Calculated properties

- ZrO₂ (zirconia) (Pca2₁, No. 29), F(O), site 4a, local environment Zr: 3, O: 1, mean bond length at the site 2.23 Å: r2SCAN shortest F–Zr separation, defect charge 0 2.20 Å, displacement of F from the lattice site in charge state 0 0.03 Å
- HfZrO4 (P21), interstitial F, an ordered alloy: r2SCAN (remark: the guest may have taken a host atom's site) shortest F–Zr separation, defect charge +2 2.20 Å